Calculated properties

F⁻ attack on Si(OH)3-CH2Si(OH)3 (a cluster representing SiC or SiCO) with Si–C cleavage in water, 3 extra explicit H2O, [etchant] = 1 M, associative pathway / ωB97M-V/SMD//B3LYP-D4 (remark: this method missed its lab check) / ΔE_el(separated reactants → reactant complex): -76.3 kJ mol⁻¹ / electronic energy of the first saddle point (Si–F bond formation) measured from the separated reactants: -45.7 kJ mol⁻¹ / electronic energy of the intermediate adduct with respect to the isolated reactants: -54.6 kJ mol⁻¹ / electronic energy of TS2 (Si-C bond cleavage and H transfer) relative to the separated reactants: 41.4 kJ mol⁻¹ / E_el(product complex) − E_el(separated reactants): -151.1 kJ mol⁻¹
Si-H bond oxidation by H2O2 in aqueous solution (Si cluster model Si(SiH3)3-H), one-step oxidation, [etchant] = 1 M, 6 extra explicit H2O / ωB97M-V/SMD//B3LYP-D4 (remark: this method missed its lab check) / ΔE_el(separated reactants → reactant complex): -21.7 kJ mol⁻¹ / electronic energy of the transition state relative to the separated reactants (Si-O forms, H-O forms, Si-H breaks and O-O breaks): 97.8 kJ/mol / E_el(product complex) − E_el(separated reactants): -435.6 kJ mol⁻¹
Si-C scission of Si(OH)3-CF3 by F⁻ in water, modelling a low-k film before or after plasma exposure, 3 extra explicit H2O, [etchant] = 1 M, associative pathway / ωB97M-V/SMD//B3LYP-D4 (remark: this method missed its lab check) / ΔE_el(separated reactants → reactant complex): -72.9 kJ mol⁻¹ / electronic energy of the first saddle point (Si–F bond formation) measured from the separated reactants: -67.0 kJ mol⁻¹ / electronic energy of the intermediate adduct with respect to the isolated reactants: -103.7 kJ mol⁻¹ / electronic energy of TS2 (Si-C bond cleavage and H transfer) relative to the separated reactants: -30.9 kJ mol⁻¹ / E_el(product complex) − E_el(separated reactants): -162.5 kJ mol⁻¹
Si–N bond cleavage in the silicon nitride cluster model Si(OH)2F-NHSiH3 by F⁻ with NH4⁺ in aqueous solution, associative reaction path, 1 M etchant as a preformed complex, 3 added explicit waters / ωB97M-V/SMD//B3LYP-D4 (remark: this method missed its lab check) / ΔE_el(separated reactants → reactant complex): -55.8 kJ mol⁻¹ / electronic energy of the first saddle point (Si–F bond formation) measured from the separated reactants: -44.0 kJ mol⁻¹ / electronic energy of formation of the first intermediate (adduct) from the isolated reactants: -73.8 kJ mol⁻¹ / electronic energy of the second saddle point (H transfer) relative to the separated-reactant asymptote: -33.9 kJ mol⁻¹ / ΔE_elec of INT2 (adduct) vs. separated reactants: -55.7 kJ mol⁻¹ / electronic energy change from the separated reactants to the third transition state, in which the Si–N bond is cleaved and H is transferred: -42.4 kJ mol⁻¹
cleavage of the Si–O bond of Si(CH3)(OH)2–OSi(OH)3, a molecular model of a low-κ organosilicate dielectric, by HF together with H3PO4 in water, associative reaction path, 1 M etchant as a preformed complex, 3 added explicit waters / ωB97M-V/SMD//B3LYP-D4 (remark: this method missed its lab check) / ΔE_el(separated reactants → reactant complex): -62.7 kJ mol⁻¹ / TS1 electronic energy relative to infinitely separated reactants (Si-F bond forming, H transferring): -17.8 kJ mol⁻¹ / electronic energy of the intermediate adduct with respect to the isolated reactants: -34.1 kJ mol⁻¹ / electronic energy of TS2 (Si-O bond cleavage and H transfer) relative to the separated reactants: -27.9 kJ mol⁻¹ / E_el(product complex) − E_el(separated reactants): -66.6 kJ mol⁻¹
Si-Si scission of SiH(OH)-SiH2 in the ring SiH(OH)(SiH2)5 by HF2⁻, aqueous phase, a-Si cluster model, 3 extra explicit H2O, [etchant] = 1 M, associative pathway / ωB97M-V/SMD//B3LYP-D4 (remark: this method missed its lab check) / ΔE_el(separated reactants → reactant complex): -40.2 kJ mol⁻¹ / electronic energy ΔE of transition state 1 (2 hydrogen transfers and Si–F bond formation) referenced to the free reactants: -9.5 kJ mol⁻¹ / electronic energy of formation of the first intermediate (adduct) from the isolated reactants: -28.7 kJ mol⁻¹ / electronic energy change from the separated reactants to the second transition state, in which the Si–Si bond is cleaved: -9.3 kJ mol⁻¹ / E_elec rel. to isolated reactants (2nd intermediate, bond broken, new group on centre): -15.2 kJ mol⁻¹ / electronic energy of TS3 (3 H transfers) relative to the separated reactants: 2.1 kJ mol⁻¹
the aqueous oxidation of the Ge-Ge bond of Ge(OGeH3)(GeH3)2-GeH3 (a cluster model of germanium under its native oxide) by HO2⁻, 3 further explicit waters, etchant at 1 mol/L, multistep oxidation / ωB97M-V/SMD//B3LYP-D4 (remark: this method missed its lab check) / ΔE_el(separated reactants → reactant complex): -42.9 kJ mol⁻¹ / electronic energy of the intermediate adduct with respect to the isolated reactants: -45.0 kJ mol⁻¹ / electronic energy of the second transition state relative to the separated reactants (Ge-O forms, Ge-Ge breaks and O-O breaks): 18.7 kJ/mol / E_el(product complex) − E_el(separated reactants): -409.6 kJ mol⁻¹
cleavage of the Hf–O bond by aqueous F⁻ in the Hf(OH)3-OHf(OH)3 cluster model of HfO2, with 2 extra explicit water molecules and 1 M etchant, route where the new group first attaches to the metal / ωB97M-V/SMD//B3LYP-D4 (remark: this method missed its lab check; includes the metal's uptake of water; the metal may hold too few waters; forms with a further bridge, which can be much lower, were left out) / ΔE_el(separated reactants → reactant complex): -129.1 kJ mol⁻¹ / electronic energy of the first saddle point (Hf–F bond formation) measured from the separated reactants: -113.2 kJ mol⁻¹ / electronic energy of INT1 (scissile bond intact, new group other than water bound to the metal) relative to the isolated reactants: -187.5 kJ mol⁻¹ / electronic energy of the second saddle point (H transfer) relative to the separated-reactant asymptote: -125.4 kJ mol⁻¹ / ΔE_elec (separated reactants → Int2, bond intact, new metal-bound group other than H2O): -188.6 kJ mol⁻¹ / electronic energy change from the separated reactants to the third transition state, in which the Hf–O bond is cleaved and H is transferred: -134.3 kJ mol⁻¹
the aqueous cleavage of the Ge-Si bond of GeH2(SiH3)-SiH3 (a cluster model of SiGe) by HF, no further explicit waters, etchant at 1 mol/L, direct path with no adduct / ωB97M-V/SMD//B3LYP-D4 (remark: this method missed its lab check) / ΔE_el(separated reactants → reactant complex): -6.6 kJ mol⁻¹ / ΔE(TS) from separated reactants, Ge–F formation, Ge–Si cleavage, H transfer: 170.0 kJ mol⁻¹ / E_el(product complex) − E_el(separated reactants): -36.6 kJ mol⁻¹
aqueous-phase Si-O bond breaking of the silylated oxide or low-k film cluster model SiH(CH3)2-OSiH3 by F⁻, 3 extra explicit H2O, [etchant] = 1 M, associative pathway / ωB97M-V/SMD//B3LYP-D4 (remark: this method missed its lab check) / ΔE_el(separated reactants → reactant complex): -25.8 kJ mol⁻¹ / electronic energy of the first saddle point (Si–F bond formation) measured from the separated reactants: -0.4 kJ mol⁻¹ / electronic energy of the intermediate adduct with respect to the isolated reactants: -14.2 kJ mol⁻¹ / electronic energy of the second transition state (Si–O bond breaking) with respect to the isolated reactants: 1.0 kJ mol⁻¹ / E_el(product complex) − E_el(separated reactants): 0.4 kJ mol⁻¹
aqueous-phase scission of the scandium–nitrogen bond in Sc(OH)F(H2O)-NHSc(OH)2(H2O) (a molecular model for ScN) by the HF2⁻ ion, with 3 extra explicit water molecules and 1 M etchant, route where the new group first attaches to the metal / ωB97M-V/SMD//B3LYP-D4 (remark: this method missed its lab check; includes the metal's uptake of water; the metal may hold too few waters; forms with a further bridge, which can be much lower, were left out) / ΔE_el(separated reactants → reactant complex): -171.1 kJ mol⁻¹ / electronic energy of the first saddle point (Sc–F bond formation) measured from the separated reactants: -162.5 kJ mol⁻¹ / electronic energy of INT1 (scissile bond intact, new group other than water bound to the metal) relative to the isolated reactants: -213.8 kJ mol⁻¹ / E_el(TS2, Sc–F forming) − E_el(separated reactants): -187.2 kJ mol⁻¹ / ΔE_elec (separated reactants → Int2, bond intact, new metal-bound group other than H2O): -234.1 kJ mol⁻¹ / electronic energy change from the separated reactants to the third transition state, in which the Sc–N bond is cleaved and H is transferred: -180.1 kJ mol⁻¹
aqueous cleavage of the Si-O bond of SiF-O at a corner of the prism Si6O9, on the edge between its two triangles, whose other corners bear H (a cluster model of SiO2) by water, model with 3 extra explicit waters, reacting associatively in pure water / ωB97M-V/SMD//B3LYP-D4 (remark: this method missed its lab check) / ΔE_el(separated reactants → reactant complex): -26.2 kJ mol⁻¹ / electronic energy of the first saddle point (Si–O bond formation) measured from the separated reactants: -17.3 kJ mol⁻¹ / electronic energy of formation of the first intermediate (adduct) from the isolated reactants: -26.5 kJ mol⁻¹ / electronic energy of the second saddle point (H transfer) relative to the separated-reactant asymptote: -2.4 kJ mol⁻¹ / ΔE_elec of INT2 (adduct) vs. separated reactants: -16.4 kJ mol⁻¹ / electronic energy of TS3 (2 H transfers) relative to the separated reactants: 11.9 kJ mol⁻¹
aqueous cleavage of the Si-C bond of Si(OH)2-CH2 in the ring Si(OH)2CH2(SiH2CH2)2 (a cluster model of SiC or SiCO) by HF2⁻, 3 extra explicit H2O, [etchant] = 1 M, associative pathway / ωB97M-V/SMD//B3LYP-D4 (remark: this method missed its lab check) / ΔE_el(separated reactants → reactant complex): -49.6 kJ mol⁻¹ / electronic energy of the first saddle point (Si–F bond formation) measured from the separated reactants: 4.2 kJ mol⁻¹ / electronic energy of the intermediate adduct with respect to the isolated reactants: -8.2 kJ mol⁻¹ / electronic energy change from the separated reactants to the second transition state, in which the Si–C bond is cleaved and 3 H transfers take place: 88.0 kJ mol⁻¹ / E_el(product complex) − E_el(separated reactants): -144.9 kJ mol⁻¹
cleavage of the Si-N bond of SiF2-NH in ring SiF2NH(SiH2NH), a cluster model of silicon nitride, by HF plus H3O⁺ in water, associative reaction path, 1 M etchant as a preformed complex, 3 added explicit waters / ωB97M-V/SMD//B3LYP-D4 (remark: this method missed its lab check) / ΔE_el(separated reactants → reactant complex): -34.8 kJ mol⁻¹ / TS1 electronic energy relative to infinitely separated reactants (Si-F bond forming, H transferring): -33.1 kJ mol⁻¹ / electronic energy of formation of the first intermediate (adduct) from the isolated reactants: -163.8 kJ mol⁻¹ / ΔE_elec of INT2 (adduct) vs. separated reactants: -164.2 kJ mol⁻¹ / E_el(product complex) − E_el(separated reactants): -227.8 kJ mol⁻¹